First-principles data

Calculations on hübnerite (MnWO4) with DFT-PBEsol (remark: not the ground state) yield an energy of formation of -2.0 eV per atom. In experiments on it, the formation enthalpy is -1305 kJ/mol (monoclinic, 298 K).

With DFT (r2SCAN), we obtain for TaCoIr [#51] (periodic 2/2 multilayer) an energy of formation of -0.4 eV per atom.

With SOGGA, we obtain for Gd4BiSbO4 [P4/mmm] (1 + 1 superlattice) (remark: doubtful: it includes the strain energy of another functional's geometry) an energy of formation of -2.7 eV per atom.

With BEEF-vdW, we obtain for ordered In2Se0.5S0.5 [#160] (periodic 1/1 multilayer) (remark: doubtful: it includes the strain energy of another functional's geometry) an energy of formation of -0.3 eV per atom.

Calculations on ordered Zr2Si0.5Ge0.5 [#125] (periodic 1/1 multilayer) with DFT (LDA) (remark: doubtful: it includes the strain energy of another functional's geometry) yield an energy of formation of -0.8 eV per atom.

Calculations on Ba2Cu3 [#166] with vdW-DF (remark: doubtful: it includes the strain energy of another functional's geometry) yield an energy of formation of -0.1 eV per atom.

With PET-OMat-S (machine-learned potential), we obtain for TaAl2 [Pnma] an energy of formation of -0.3 eV per atom.

With DFT-PBEsol, we obtain for Ta4V2FeRu [#123] (periodic 1/1 multilayer) an energy of formation of -0.2 eV per atom.

With DFT-PBEsol, we obtain for HfFeIr2Co2Al2 [P-4m2] an energy of formation of -0.6 eV per atom.

Calculations on Cd3MgSe2S2 [R3m] (4 + 4 superlattice) with hybrid DFT (HSE06) yield an energy of formation of -0.9 eV per atom.

Calculations on IrSiP [#31] with DFT (r2SCAN) yield an energy of formation of -0.6 eV per atom.

Calculations on ordered Ta2.5Nb2.5Mn [#47] (periodic 1/1 multilayer) with DFT-PBEsol yield an energy of formation of 0.0 eV per atom.

With DFT (r2SCAN), we obtain for ordered Sc3Si0.5Ge0.5S2 [#47] (periodic 1/1 multilayer) an energy of formation of -1.8 eV per atom.

With r²SCAN+SOC, we obtain for MgNb2C [R-3m] an energy of formation of -0.4 eV per atom.

With DFT (r2SCAN), we obtain for Ca2Mn2SbAsH2 [#11] (periodic 2/2 multilayer) (remark: not the ground state; doubtful: it includes the strain energy of another functional's geometry) an energy of formation of -0.6 eV per atom.

Calculations on Hf2TeSe [Pmc21] with DFT (r2SCAN) yield an energy of formation of -0.9 eV per atom.